Simulation summary

r²SCAN+rVV10 predicts that BaF2(111) (Fm-3m) on PbTiO3(110) (Pm-3m) has a minimum atom–atom distance between film and substrate of 2.02 Å and an interfacial dipole of -1.08 eV.